{"compound": "L12 GaFe3", "system": "biaxially strained by +1% in the (001) plane", "method": "PBEsol+DMFT", "largest local d moment surviving at long times in the paramagnet [Bohr magnetons]": 1.880, "maximum short-time (τ = 0) d-shell moment [Bohr magnetons]": 2.371}
{"compound": "Mg2VO3", "space_group": "C2/m", "method": "PBEsol+DMFT", "largest local d moment surviving at long times in the paramagnet [Bohr magnetons]": 2.870, "maximum short-time (τ = 0) d-shell moment [Bohr magnetons]": 2.954}
{"compound": "monoclinic Pt3NiLa4Si4", "space_group": "C2, No. 5", "method": "PBEsol+DMFT", "largest local d moment surviving at long times in the paramagnet [Bohr magnetons]": 0.059, "maximum short-time (τ = 0) d-shell moment [Bohr magnetons]": 1.002, "mass enhancement m*/m": 1.037}
{"compound": "tetragonal Co3Pd2", "space_group": "I4/mmm, No. 139", "method": "PBEsol+DMFT", "largest local d moment surviving at long times in the paramagnet [Bohr magnetons]": 1.334, "maximum short-time (τ = 0) d-shell moment [Bohr magnetons]": 1.797, "mass enhancement m*/m": 3.355}
{"compound": "rhombohedral TiSi3C4", "space_group": "R3m, No. 160", "system": "16 GPa", "method": "PBEsol+DMFT", "largest local d moment surviving at long times in the paramagnet [Bohr magnetons]": 0.056, "maximum short-time (τ = 0) d-shell moment [Bohr magnetons]": 1.477}
{"compound": "triclinic Ga2MnS3O", "space_group": "P1, No. 1", "method": "PBEsol+DMFT", "largest local d moment surviving at long times in the paramagnet [Bohr magnetons]": 4.814, "maximum short-time (τ = 0) d-shell moment [Bohr magnetons]": 4.834}
{"compound": "monoclinic Ru2Mg2O8ClF", "space_group": "Cm, No. 8", "method": "PBEsol+DMFT", "largest local d moment surviving at long times in the paramagnet [Bohr magnetons]": 0.498, "maximum short-time (τ = 0) d-shell moment [Bohr magnetons]": 1.710, "mass enhancement m*/m": 1.324}
{"compound": "Ti3GaB", "space_group": "Pm-3m", "method": "PBEsol+DMFT", "largest local d moment surviving at long times in the paramagnet [Bohr magnetons]": 0.131, "maximum short-time (τ = 0) d-shell moment [Bohr magnetons]": 1.600, "mass enhancement m*/m": 1.197}
{"compound": "monoclinic Al5Ti", "space_group": "C2/m, No. 12", "method": "PBEsol+DMFT", "largest local d moment surviving at long times in the paramagnet [Bohr magnetons]": 0.332, "maximum short-time (τ = 0) d-shell moment [Bohr magnetons]": 1.702, "mass enhancement m*/m": 1.169}
{"compound": "Ni3AgN", "space_group": "Pm-3m", "system": "-3% biaxial strain in the (001) plane", "method": "PBEsol+DMFT", "largest local d moment surviving at long times in the paramagnet [Bohr magnetons]": 0.281, "maximum short-time (τ = 0) d-shell moment [Bohr magnetons]": 1.054, "mass enhancement m*/m": 1.744}
{"compound": "trigonal Ru3Ag2Co3", "space_group": "P3m1, No. 156", "method": "PBEsol+DMFT", "remark": "not the ground state", "largest local d moment surviving at long times in the paramagnet [Bohr magnetons]": 0.849, "maximum short-time (τ = 0) d-shell moment [Bohr magnetons]": 1.695, "mass enhancement m*/m": 1.852}
{"compound": "hexagonal Ni2B", "space_group": "P63/mmc, No. 194", "method": "PBEsol+DMFT", "largest local d moment surviving at long times in the paramagnet [Bohr magnetons]": 0.070, "maximum short-time (τ = 0) d-shell moment [Bohr magnetons]": 1.040, "mass enhancement m*/m": 1.292}
{"compound": "cubic AlTi3", "space_group": "Pm-3m, No. 221", "system": "in the Ti3In lattice", "method": "PBEsol+DMFT", "largest local d moment surviving at long times in the paramagnet [Bohr magnetons]": 0.287, "maximum short-time (τ = 0) d-shell moment [Bohr magnetons]": 1.687, "mass enhancement m*/m": 1.307}
{"compound": "rhombohedral Pt3Ru2", "space_group": "R-3m, No. 166", "system": "biaxially strained by +0.8% in the (0001) plane", "method": "PBEsol+DMFT", "largest local d moment surviving at long times in the paramagnet [Bohr magnetons]": 0.132, "maximum short-time (τ = 0) d-shell moment [Bohr magnetons]": 1.612, "mass enhancement m*/m": 1.088}
{"compound": "rhombohedral Ta4Ti", "space_group": "R-3m, No. 166", "method": "PBEsol+DMFT", "largest local d moment surviving at long times in the paramagnet [Bohr magnetons]": 0.232, "maximum short-time (τ = 0) d-shell moment [Bohr magnetons]": 1.619, "mass enhancement m*/m": 1.059}
{"compound": "TiGeSi", "space_group": "Imm2", "method": "PBEsol+DMFT", "largest local d moment surviving at long times in the paramagnet [Bohr magnetons]": 0.121, "maximum short-time (τ = 0) d-shell moment [Bohr magnetons]": 1.637, "mass enhancement m*/m": 1.109}
{"compound": "tetragonal Rh2LaAsP", "space_group": "I4mm, No. 107", "method": "PBEsol+DMFT", "largest local d moment surviving at long times in the paramagnet [Bohr magnetons]": 0.111, "maximum short-time (τ = 0) d-shell moment [Bohr magnetons]": 1.215, "mass enhancement m*/m": 1.086}
{"compound": "RuGa2", "space_group": "Fddd", "system": "-1% biaxial strain in the (100) plane", "method": "PBEsol+DMFT", "largest local d moment surviving at long times in the paramagnet [Bohr magnetons]": 0.028, "maximum short-time (τ = 0) d-shell moment [Bohr magnetons]": 1.457}
{"compound": "cubic Pt3Rh", "space_group": "Pm-3m, No. 221", "method": "PBEsol+DMFT", "largest local d moment surviving at long times in the paramagnet [Bohr magnetons]": 0.249, "maximum short-time (τ = 0) d-shell moment [Bohr magnetons]": 1.296, "mass enhancement m*/m": 1.097}
{"compound": "rhombohedral Al4NiPtRh2", "space_group": "R-3m, No. 166", "system": "+4.5% [1-100]/[0001] shear strain", "method": "PBEsol+DMFT", "largest local d moment surviving at long times in the paramagnet [Bohr magnetons]": 0.107, "maximum short-time (τ = 0) d-shell moment [Bohr magnetons]": 1.100, "mass enhancement m*/m": 1.148}
{"compound": "monoclinic Al4Pt4RhIr", "space_group": "C2/m, No. 12", "method": "PBEsol+DMFT", "largest local d moment surviving at long times in the paramagnet [Bohr magnetons]": 0.016, "maximum short-time (τ = 0) d-shell moment [Bohr magnetons]": 1.093, "mass enhancement m*/m": 1.021}
{"compound": "trigonal VWSi2C4", "space_group": "P3m1, No. 156", "method": "PBEsol+DMFT", "largest local d moment surviving at long times in the paramagnet [Bohr magnetons]": 0.165, "maximum short-time (τ = 0) d-shell moment [Bohr magnetons]": 1.705, "mass enhancement m*/m": 1.094}
{"compound": "orthorhombic TiO2", "space_group": "Pna21, No. 33", "method": "PBEsol+DMFT", "largest local d moment surviving at long times in the paramagnet [Bohr magnetons]": 0.000, "maximum short-time (τ = 0) d-shell moment [Bohr magnetons]": 1.194}
{"compound": "Hf2ZrNbN4", "space_group": "P3m1", "method": "PBEsol+DMFT", "largest local d moment surviving at long times in the paramagnet [Bohr magnetons]": 0.054, "maximum short-time (τ = 0) d-shell moment [Bohr magnetons]": 1.580, "mass enhancement m*/m": 1.016}